transition-state theory on optB88-vdW//r²SCAN+rVV10 predicts that the reaction [C11H19O2]* + MoCl5 → Cl* + [C11H19O2]MoCl4* at a full inhibitor layer of 2,2,6,6-tetramethyl-3,5-heptanedione (enol) (bound by Hthd + OH* → C11H19O2* + H2O; 1.4 per nm²), less one molecule per cell, on amorphous SiO2 with 4.1 OH per nm² (1.45 nm² cell, gas at 10 Pa) (remark: not checked against measurements; from a constrained structure, not a true saddle; one patch of a glass that a learned potential made; the final products' energy is unknown; the slab has a lower form; with estimated vibrations) has a log10 of the net rate per site in s⁻¹, ignoring competing reactions (250 °C) of -27.4, a log10 of the net rate per site in s⁻¹, ignoring competing reactions (400 °C) of -21.4 and a log10 of the net rate per site in s⁻¹, ignoring competing reactions (550 °C) of -17.6.
r2SCAN meta-GGA predicts that an In atom (neighbours O at 2.01, 2.11, 2.17, 2.19 and 2.20 Å; nearest metal In at 3.13 Å; 2.55 Å from the defect) at interstitial H (charge +1; as a hydroxyl; nearest metals In at 2.5 Å, Zn at 2.6 Å, In at 2.6 Å, Zn at 2.7 Å and Ga at 2.9 Å) in low-density amorphous InGaZnO4 (5.53 g/cm³) (remark: not checked against measurements; a learned potential made the glass; includes a lasting rearrangement of the glass; without the cell's charged background, about 0.2 eV higher per unit of positive charge; with the core hole its sign may differ) has an initial-state In 1s binding-energy shift (relative to its element's mean in the defect-free film) of 0.23 eV and an initial-state In 1s binding-energy shift (relative to the same atom without the defect) of -0.23 eV.
transition-state theory on r²SCAN+rVV10 predicts that the reaction [C4H9O3P]H* + Ru(EtCp)2 → [C4H9O3P]Ru(EtCp)* + EtCpH (Ru(EtCp)2 = bis(ethylcyclopentadienyl)ruthenium) at a full inhibitor layer of butylphosphonic acid (bound by BuPO3H2 → PC4H10O3* + ½ H2; 5.6 per nm²), less one molecule per cell, on bare TiN(100) slab (surface cell area 1.78 nm², p = 10 Pa) (remark: not checked against measurements; from a constrained structure, not a true saddle; the final products' energy is unknown; with estimated vibrations) has a log10 of the net rate per site in s⁻¹, ignoring competing reactions (150 °C) of -73.0, a log10 of the net rate per site in s⁻¹, ignoring competing reactions (250 °C) of -59.2 and a log10 of the net rate per site in s⁻¹, ignoring competing reactions (350 °C) of -49.8.
RPBE gives an isolated Mo adatom on Ru(0001) under 1.5% biaxial tensile strain (remark: not checked against measurements) a hopping diffusion barrier in the easiest direction of 0.547 eV.
r²SCAN+rVV10 predicts that one Xe atom in amorphous SiO2 with one OH group to six Si (modelled as Si36O75H6) (at one cell's bottleneck, in a ring of 9 Si and 9 O atoms, centred 0.57 Å from the nearest atom of the undisturbed glass, closest contact Xe to H 2.67 Å, at the transition state) (remark: the glass is a bond-switching model) has a harmonic wavenumber of the guest with the glass held still (highest mode) of 150 cm-1 and a harmonic wavenumber of the guest with the glass held still (2nd highest mode) of 110 cm-1.
HSE06 hybrid DFT predicts that interstitial H near the interfaces of SiO2 on 4H-SiC(0001) and (000-1) (1.6 Å into the amorphous SiO2 from interface 1, the Si face, (0001), of 4H-SiC against SiO2, bonded to 1 O at charge +1, bonded to 1 Si at charge -1) (remark: one site in one model; one charge is only metastable; the H stays a proton, with its electrons on the stack's own atoms; this method missed its lab check) has a transition level above valence band of 4H-SiC (+1/0) of 3.28 eV, a transition level below conduction band of 4H-SiC (+1/0) of -0.14 eV, a transition level above valence band of amorphous SiO2 (+1/0) of 5.52 eV and a transition level below conduction band of amorphous SiO2 (+1/0) of 1.95 eV.
a collision-limit estimate on ωB97M-V//PBE0-D3(BJ) with Lindemann falloff gives the gas-phase reaction CH3C(O)CHCO → CH3C(CH)O + CO (remark: not checked against measurements; a ground state's spin is unsure; the products need a change of spin) a log10 of an upper bound on the rate constant in s⁻¹ (300 °C, in 100 Pa of N2) of -10.6.
HSE06 on r²SCAN geometries predicts that a Zn atom (neighbours O at 1.94, 1.95, 1.95 and 2.06 Å; nearest metal Ga at 3.10 Å; 2.58 Å from the defect) at interstitial H (charge +1; as a hydroxyl; nearest metals Zn at 2.5 Å, In at 2.5 Å, Ga at 2.5 Å, Zn at 2.6 Å and In at 2.7 Å) in amorphous In-Ga-Zn oxide (In:Ga:Zn = 1:3:2) (remark: such values missed their lab check; a learned potential made the glass) has a quadrupole coupling C_Q of ⁶⁷Zn of 18.7 MHz and a field-gradient asymmetry η of 0.38.
r2SCAN meta-GGA gives a Mo-on-Ga substitution in wurtzite GaN (space group P6_3mc) a Bader charge of the Mo atom (defect charge +3) of 2.30 e, a Bader charge of the Mo atom (defect charge +2) of 2.09 e and a Bader charge of the Mo atom (defect charge +1) of 1.85 e.
r²SCAN+rVV10 gives Ta(NMe2)5 adsorbed on hydroxylated bixbyite Y2O3(111), with 3.1 bridging OH per nm² (coverage 0.52 per nm², intact) (remark: not checked against measurements) an adsorption energy (negative if bound) of -1.21 eV.
LAK ΔSCF on r²SCAN geometries gives an O atom (bonded to 1 Hf at 1.94 Å and 1 Zr at 2.11 Å with an angle of 152°; 4.1 Å into the orthorhombic Hf0.5Zr0.5O2 from the electrode's outer plane that the polarization points away from) in a stack of W(001)/Hf0.5Zr0.5O2/W(001) heterostructure with Hf0.5Zr0.5O2 in the orthorhombic phase (remark: atoms' shifts narrowly missed their lab check; one small model of the interface; the shift's zero is unsure by a few tenths of an eV) a core-level O 1s binding-energy shift (relative to the mean line 3 to 5.5 Å from the metal in the orthorhombic Hf0.5Zr0.5O2) of -1.25 eV.
r²SCAN ΔSCF on r²SCAN+rVV10 geometries predicts that a Cl atom (bonded to Al, and to 2 Mo of the surface) of intact adsorbed AlMe2Cl on Mo(110), with half a layer of O in threefold hollows (2×1) (coverage 0.89 per nm²) (remark: not checked against measurements; at best metastable, as a reacted form is lower) has a core-level Cl 2p3/2 binding-energy shift (relative to Cl bonded to Al in gaseous AlMe2Cl, after adding the adsorbate-free surface's work function) of -1.08 eV, an initial-state part of the Cl 2p3/2 shift (relative to Cl bonded to Al in gaseous AlMe2Cl, after adding the adsorbate-free surface's work function) of 1.86 eV and a final-state (screening) part of the Cl 2p3/2 shift (relative to Cl bonded to Al in gaseous AlMe2Cl, after adding the adsorbate-free surface's work function) of -2.94 eV.
HSE06-D3(BJ)//r²SCAN+rVV10 with a ωB97M-V cluster correction predicts that the reaction H2Se(g) → SeH* + H* (dissociative adsorption) at the two atoms of one dimer (bare Si and bare Si) on otherwise Cl-terminated Si(001)-(2×1) (surface supercell of 2.36 nm²) (remark: not checked against measurements) has an adsorption energy before reaction (negative if bound) of -1.27 eV and a reaction energy (from the separated reactants to the product) of -2.99 eV.
r²SCAN on r²SCAN+rVV10 geometries predicts that intact adsorbed 1,3-dimethylimidazol-2-ylidene on hydroxyl-covered monoclinic HfO2(-111) with OH densities of 2.3 nm⁻² (terminal) and 2.3 nm⁻² (bridging) (areal coverage of 0.76 per square nanometer) has a shift of the vacuum level by the adsorbate (relative to the adsorbate-free surface) of -1.13 eV.
PBE0-D3(BJ) gives gaseous Ni(Me-amd)2 (Me-amd: N,N'-dimethylacetamidinato) an energy of the triplet relative to the singlet of 21.7 kJ/mol.
DFT-LDA predicts that wurtzite AlN co-doped with Mg (16.7% of cation sites) and Si (16.7% of cation sites) ((0001) layer biaxially strained by -3%, one Al32Mg8Si8N48 quasirandom cell, no configurational averaging) (remark: the same calculation in r2SCAN+rVV10 missed its lab check) has an electromechanical coupling kt² of 3.1 %.
HSE06 hybrid DFT predicts that V_O defect in the interface region of a-Al2O3 on a-InGaZn4O7 (depth in a-InGaZn4O7 = 2.2 Å, relative to interface 1) (remark: one site in one model; shallow levels aren't counted; a lower structure may be missing) has a stable charge with the Fermi level at the VBM of amorphous InGaZn4O7 of 2 e and a stable charge with the Fermi level at the CBM of amorphous InGaZn4O7 of 0.00 e.
r2SCAN meta-GGA predicts that a Zn atom (bonded to 4 O; to 5 O without the defect; 3.00 Å from the defect) at an O vacancy holding two H (charge 0; as two H on metals; the missing O was bonded to 1 Ga and 3 Zn; nearest metals Zn at 1.6 Å, Ga at 1.9 Å, Zn at 1.9 Å, Zn at 3.0 Å and Zn at 3.2 Å) in amorphous GaZnO_x (Ga/Zn = 1/2) (remark: such values missed their lab check; a learned potential made the glass; the sign means little, as η is near 1) has a quadrupole coupling C_Q of ⁶⁷Zn of -22.7 MHz and a field-gradient asymmetry η of 0.95.
harmonic transition-state theory on optB88-vdW//rev-vdW-DF2 gives CHOH dissociation into CH and OH on the Si-terminated (011) surface of IrSi (lattice axes b < a < c) (remark: the same calculation in rev-vdW-DF2 missed its lab check on barriers) a log10 of the forward rate constant in s⁻¹ (200 °C) of 12.4, a log10 of the forward rate constant in s⁻¹ (300 °C) of 12.4, a log10 of the forward rate constant in s⁻¹ (400 °C) of 12.4 and a log10 of the backward rate constant in s⁻¹ (300 °C, per site at unit coverages) of 5.0.
PBEsol ΔSCF on r²SCAN geometries gives N on O's site next to Si on Ga's site in β-Ga2O3 (space group C2/m) (charge 0, on the O site with 4 Ga at 1.87 to 2.07 Å and the Ga site with 4 O at 1.84 to 1.87 Å, atom: Si with 3 O at 1.67 Å and 1 N at 1.70 Å, part of the defect) (remark: such values missed their lab check; the frozen core may make Si's shifts 10 to 20% too large) a core-level Si 2p binding-energy shift (relative to Si on Ga's site at charge +1) of -0.81 eV.
r²SCAN+rVV10 gives a free-standing (011) film of 8 cation layers cut from polar orthorhombic (Pca21) ZrO2 (polar axis c, with 1 H2O taken up on each face per 38 Å² cell) (remark: not checked against measurements; it may have no barrier to the lower form; only metastable) a mean bond length in cation layer 1 (counted from the polarization's positive face) of 2.100 Å, a mean bond length in cation layer 2 (counted from the polarization's positive face) of 2.157 Å, a mean bond length in cation layer 3 (counted from the polarization's positive face) of 2.125 Å, a mean bond length in cation layer 4 (counted from the polarization's positive face) of 2.133 Å, a mean bond length in cation layer 5 (counted from the polarization's positive face) of 2.127 Å and a mean bond length in cation layer 6 (counted from the polarization's positive face) of 2.135 Å.
PBEsol + a Boltzmann size-effect model predicts that PtMo (space group Pmma) (monocrystalline, zero surface specularity, mean over crystallographic orientations) (remark: not checked against measurements; its bulk resistivity comes from a calculation that missed its lab check) has a square-wire resistivity at 295 K (5 nm wide) of 47.2 μΩ cm, a square-wire resistivity at 295 K (10 nm wide) of 35.1 μΩ cm, a square-wire resistivity at 295 K (20 nm wide) of 29.0 μΩ cm and a square-wire resistivity at 295 K (50 nm wide) of 25.5 μΩ cm.
r2SCAN meta-GGA gives the HfN (B1) Σ3(110)/(114)[1-10] ATGB (remark: not checked against measurements; a lower structure may exist; the cut leaves faces that lie above the crystal's plain ones) a work of separation of 4.24 J/m².
r²SCAN ΔSCF on r²SCAN+rVV10 geometries gives a C atom (bonded to 2 H and 2 C; C-C 1.48 to 1.52 Å) of intact adsorbed Ru(EtCp)2 on bare RuAl(110) (coverage 1.00 per nm²) (remark: not checked against measurements; partly dissociated, with a bond stretched by over 18%; at best metastable, as a reacted form is lower) a core-level C 1s binding-energy shift (relative to C bonded to 2 H and 2 C in gaseous Ru(EtCp)2, after adding the adsorbate-free surface's work function) of -0.54 eV, an initial-state part of the C 1s shift (relative to C bonded to 2 H and 2 C in gaseous Ru(EtCp)2, after adding the adsorbate-free surface's work function) of 1.99 eV and a final-state (screening) part of the C 1s shift (relative to C bonded to 2 H and 2 C in gaseous Ru(EtCp)2, after adding the adsorbate-free surface's work function) of -2.53 eV.
LAK ΔSCF on r²SCAN geometries gives an O atom (bonded to 4 Hf at 2.05 to 2.22 Å; 2.6 Å from the defect's centre; 4.5 Å into the monoclinic HfO2(010) from the electrode's outer plane) at interstitial O (2.0 Å into the monoclinic HfO2(010) from the electrode's outer plane) in a stack of monoclinic HfO2(010) slab contacted on both sides by TiN(001), with a surplus of 3.7 O atoms nm⁻² (remark: atoms' shifts narrowly missed their lab check; one small model of the interface; includes a wider rearrangement of the stack; the shift's zero is unsure by a few tenths of an eV) a core-level O 1s binding-energy shift (relative to the mean line 3 to 5.5 Å from the metal in the monoclinic HfO2(010) without the defect) of 0.43 eV.
r²SCAN on r²SCAN+rVV10 geometries predicts that a C atom (bonded to O and 2 C; C-O 1.25 Å, C-C 1.39 to 1.54 Å) of intact adsorbed hexafluoroacetylacetone (enol) on a-Al2O3 functionalized with OH at 7.2 groups/nm² (areal coverage of 0.90 per square nanometer) (remark: one small patch, and a learned potential made the glass; the surface is metastable, as it has a lower form) has a Bader charge of C (ground state) of 0.79 e.
rev-vdW-DF2 gives AcBbA BcCaB-stacked bilayer Ga2S3 (α-In2Se3 structure) with the tetrahedral sides facing each other (stacking notation starts at the bottom, capitals mark anions) (remark: not checked against measurements) a valence band maximum relative to the vacuum above of -6.958 eV and a conduction band minimum relative to the vacuum above of -5.463 eV.
rev-vdW-DF2 gives Ta(NH2)(HI) adsorbed on the N termination of epsilon-TaN(10-11) a Ta-N bond length within the adsorbate of 2.10 Å and a N-H bond length within the adsorbate of 1.02 Å.
HSE06 on r²SCAN geometries gives an O atom (bonded to 1 In, 1 Ga and 2 Zn; 3.92 Å from the defect) at an O vacancy (charge +2; the missing O was bonded to 1 Ga and 2 Zn; nearest metals Zn at 2.0 Å, Ga at 2.1 Å, Zn at 2.3 Å, In at 3.5 Å and Ga at 3.6 Å) in amorphous In-Ga-Zn oxide (In:Ga:Zn = 4:2:3) (remark: such values missed their lab check; a learned potential made the glass) a quadrupole coupling C_Q of ¹⁷O of -2.76 MHz.
rev-vdW-DF2 predicts that the reaction Rh(acac)(cod)(g) + 23/4 HCHO(g) → Rh(s) + 27/4 CH2CO(g) + CO(g) + 17/4 CH4(g) (acac: acetylacetonate, cod: 1,5-cyclooctadiene) (remark: this method missed its lab check, putting depositions too far uphill) has an electronic reaction energy of 1.84 eV, a reaction free energy with each gas at 1 bar (200 °C) of -3.06 eV, a reaction free energy with each gas at 1 bar (300 °C) of -3.97 eV and a reaction free energy with each gas at 1 bar (400 °C) of -4.88 eV.